First-principles data

crystal	symmetry	system	theory	remark	result
LiAg2Al	Fm-3m	-	r2SCAN + Boltzmann transport	this method missed its lab check	λ_mfp at 295 K, from ρλ/ρ_e-ph 18.6 nm; current-weighted electron mean free path at 295 K 19.3 nm
amorphous SiO2 with a methylated surface, used as a model of SiOCH, having 2.8 Si-CH3 and 1.4 OH per square nanometer	-	ethanol adsorbed, 1.45 nm² of surface per supercell	transition-state theory on r2SCAN+rVV10	not checked against measurements; one patch of a glass that a learned potential made; the slab may have a lower form	activation energy of non-dissociative desorption at 250 °C (Arrhenius) 0.66 eV; log10 A (s⁻¹), molecular desorption, 250 °C 16.5; log10 of the molecular desorption rate constant in s⁻¹ at 150 °C 8.6; log10 of the molecular desorption rate constant in s⁻¹ at 250 °C 10.2; log10 of the molecular desorption rate constant in s⁻¹ at 350 °C 11.2; log10 of the molecular desorption rate constant in s⁻¹ at 450 °C 11.9
gas-phase dissociation ZrF(NMe2)2⁺ → Zr(NMe2)2⁺ + F	-	-	ωB97M-V//ωB97X-D3(BJ)	not checked against measurements	fragmentation energy at 0 K 6.57 eV
N_O in amorphous In-Zn oxide (In:Zn = 1:2)	-	O site, first-shell Zn at 1.88, 1.92, 1.94 and 2.12 Å in the undefected cell	HSE06 hybrid DFT	a learned potential made the glass; not checked against measurements, and a related check on crystals missed; a single hole may be bound too weakly; one site in one model	(+/0) level's depth below the conduction band minimum 0.55 eV; (0/−) level's depth below the conduction band minimum 0.26 eV; (+/0) level relative to the valence band maximum 1.44 eV; (0/−) level relative to the valence band maximum 1.74 eV
a-HfO2 (6.7 OH/nm²)	-	isopropoxodimethylaluminium adsorbed, at a gas pressure of 10 Pa, in a 1.19 nm² simulation cell	transition-state theory on rev-vdW-DF2//r2SCAN+rVV10	not checked against measurements; includes a rearrangement of the surface; one patch of a glass that a learned potential made	log10(equilibrium coverage) of the molecularly adsorbed species at 250 °C, as a fraction of sites and with reactions neglected 0.0
rearranged form of fluorinated rutile TiO2(110), with terminal F and bridging F, after replacing 5.2 O per nm² by 2 F each	-	reaction O(surface) + F2(g) → 2 F(surface) + 1/2 O2(g), periodic surface cell, 1.15 nm² in area	rev-vdW-DF2//r2SCAN+rVV10	not checked against measurements; a rebuilt layer, which a real surface needn't reach; sensitive to the slab's thickness	mean energy of reaction for building up this coverage from zero -3.84 eV
Al at the Cu/β-Si3N4 coincidence phase boundary, (111) plane of Cu against (0001) plane of β-Si3N4	-	solute coverage 1 atom per 0.50 nm², 9:1 coincidence cell, 0° rotation, Si3N4 strained -0.3% and -0.3%	RPBE	the same calculation in r2SCAN missed its lab check; an idealized interface, with no sites tried inside the Si3N4; the conductor would break within itself first; the fracture surfaces are metastable; includes a transfer of charge that parted faces wouldn't have	change in Griffith work of interfacial separation per solute atom (Rice-Wang, negative if embrittling), solute on the Si3N4 fracture surface 0.59 eV
gaseous MgBr	-	name: magnesium monobromide	ωB97M-V//ωB97X-D3(BJ)	-	Mg 3s weight in the hole orbital created by vertical ionization 73 %; Br 4p weight in the hole orbital created by vertical ionization 16 %; proportion of the orbital losing an electron on vertical ionization that is not described by the free atoms' occupied shells 9 %; r.m.s. radius of the orbital that loses an electron on vertical ionisation 2.0 Å
Si2N2O in non-crystalline form	-	one Kr atom	r2SCAN on r2SCAN+rVV10 geometries	not checked against measurements; a learned potential made the glass; in some cells counted from a lower form of the glass	median of E_TS − E_min for diffusion over 5 cells (TS: highest point of the easiest path through the glass, min: lowest-energy site) 5.61 eV
the gas-phase dissociative electron attachment e⁻ + BMe2(iPr) → BMe(iPr)⁻ + CH3	-	-	r2SCAN-D4//ωB97X-D3(BJ)	not checked against measurements	0 K thermochemical limit for the reaction 4.12 eV
loss of one Cl atom from adsorbed Zn(C2H5)Cl to the Ir(111) surface, leaving Zn(C2H5)* and Cl*	-	-	optB88-vdW//rev-vdW-DF2	the same calculation in rev-vdW-DF2 missed its lab check	transition-state energy relative to the gas-phase reactant -1.58 eV
reaction Rh(acac)3* → Rh(CH3C(O)CHC(CH2)O)(acac)2* + H* on Rh(111) precovered with 15.9 Si per nm²	-	1.57 nm² cell, acac: acetylacetonate	optB88-vdW//rev-vdW-DF2	this method puts whole depositions too far uphill	ΔE_rxn (species adsorbed separately) -1.42 eV
bare tungsten(110)	-	trimethylaluminium adsorbed on a full inhibitor layer of aniline (bound by aniline → C6H6N* + ½ H2; 2.0 per nm²), less one molecule per cell,, at a gas pressure of 10 Pa, in a 1.48 nm² simulation cell	transition-state theory on rev-vdW-DF2//r2SCAN+rVV10	not checked against measurements; with estimated vibrations	log10(equilibrium coverage) of the molecularly adsorbed species at 250 °C, as a fraction of sites and with reactions neglected 0.0
H transfer to the surface, SiH3OC(CH3)(CHC(CH3)(O))* → SiH2OC(CH3)(CHC(CH3)(O))* + H*, on Ru(0001)	-	-	harmonic transition-state theory on r2SCAN+rVV10//rev-vdW-DF2	the same calculation in rev-vdW-DF2 missed its lab check on barriers; it probably has a faster way to split; no saddle, as the path falls straight to the products; a reactant or product has no intact minimum	log10 of the reverse reaction rate per site in s⁻¹ at unit coverages and 300 °C 12.2
NiSi2	Fm-3m, no. 225	interstitial Si	r2SCAN meta-GGA	this method missed its lab check on diffusion in compounds; its lowest form is Si on Ni's site plus Ni interstitial	migration energy 0.96 eV; activation energy for migration, measured from the lowest-lying metastable configuration on the path 0.51 eV
product complex for the gas-phase ligand-exchange reaction GeCl4 + Al(C2H5)3 → GeCl3CH2CH3 + Al(C2H5)2Cl	-	in the singlet electronic state	r2SCAN-D4//ωB97X-D3(BJ)	not checked against measurements	H(298 K) − ΣH(free reactants, 298 K) -179.4 kJ/mol